Computed values

At the SOGGA level, Ba<sub>2</sub>SiGe<sub>3</sub> [Imm2, no. 44] shows an average DOS within approximately ±0.4 eV of the Fermi level of 0.488 states/eV per atom. At the r²SCAN+D3(BJ)-ATM level, In<sub>5</sub>Ga<sub>3</sub>Se<sub>5</sub>S<sub>3</sub> [P3m1, no. 156] shows a computed widest gap in the density of states around E<sub>F</sub> of 0.980 eV and a computed electronic gap between occupied and empty levels of 0.980 eV. At the HSE12s level, a (10-10)-oriented NiAs-type NbS surface (14.1 Å film) shows an average DOS within approximately ±0.2 eV of the Fermi level of 0.503 states/eV per atom. At the HSE06 level, Re substituting for Fe in L12 Ni3Fe [Pm-3m] (1 in 8) shows an average DOS within approximately ±0.4 eV of the Fermi level of 0.223 states/eV per atom, an electron spin polarization in an energy window around E<sub>F</sub> of -5.94 %, a total spin moment per cell of 47.58 μB and a largest atomic spin magnetic moment of 3.577 μB. At the EAM (force field) level, PdFe<sub>2</sub>Cu<sub>2</sub>Ni<sub>2</sub> [P-1, no. 2] shows a Debye temperature from elastic constants of 319.9 K. According to r²SCAN, Zr<sub>8</sub>Zn<sub>7</sub>Cu [Cmmm, no. 65] (middle pair) has a minimum Cu–Cu separation of 4.689 Å. According to r²SCAN+D3(BJ)-ATM, sodium substituting for silicon in α-quartz SiO<sub>2</sub> [P3<sub>2</sub>21, no. 154] (16.7% Na) (remark: doubtful: the cell's symmetry or starting geometry may have kept it from a lower structure) has a total spin moment per cell of 3 μB and a largest atomic spin magnetic moment of 0.638 μB. According to HSE06, AgBGeO4 [I-4] has a computed minimum direct band gap of 4.205 eV. At the r²SCAN+rVV10 level, Sr<sub>2</sub>NiSi<sub>3</sub> [Pmm2, no. 25] shows an average DOS within approximately ±0.4 eV of the Fermi level of 0.385 states/eV per atom. According to r²SCAN, the (001) surface of Y2GeSb [Cmcm] (6.1 Å film) has a γ<sub>surf</sub> of 1.13 J/m^2. At the HSE06 level, a (101)-oriented MgY<sub>8</sub>S<sub>4</sub> surface [I4/m, no. 87] (11.0 Å film) shows a computed band gap of 0.00 eV. At the HSE06 level, a (10-10)-oriented CoIn surface [P6/mmm, no. 191] (10.4 Å film) (remark: doubtful) shows an electron spin polarization in an energy window around E<sub>F</sub> of -11.88 %. At the AM05 level, Ni3Bi2Se2 [C2/m] shows an average DOS within approximately ±0.4 eV of the Fermi level of 0.386 states/eV per atom. According to LDA, the (111) surface of Mg2Sc6N [Fm-3m] (20.9 Å film) (remark: doubtful: it includes the strain energy of another functional's geometry) has a γ<sub>surf</sub> of 1.42 J/m^2. According to r²SCAN+rVV10, SnPb<sub>6</sub>GeSe<sub>8</sub> [Cm, no. 8] has a compression modulus of 24 GPa. At the r²SCAN+D3(BJ) level, antimony substituting for selenium (site 1 of 3) in In<sub>4</sub>Se<sub>3</sub>S [Imm2, no. 44] (1 in 12) shows a lattice parameter a of 4.017 Å, a b of 33.26 Å, a cell length c of 6.959 Å, a doped-site bond distance d<sub>avg</sub>, averaged over the 3 nearest neighbours of 2.763 Å and a lattice volume change on a per-atom basis of 0.919 %.